Tl4InI5, (010) slab, around 10 angstroms thick, outermost indium swapped out for silver / r²SCAN / electron affinity 2.88 eV
GeS, neutral Ge vacancy in a sheet, 32-atom cell / HISS (remark: doubtful) / electron affinity 6.32 eV
Li2UBr6(110) (No. 12), 11.3 Å thick / GGA-PBEsol / electron affinity 4.92 eV
MgZn2Se3(100) (No. 119), 10.1 Å thick / GGA-PBEsol / electron affinity 3.83 eV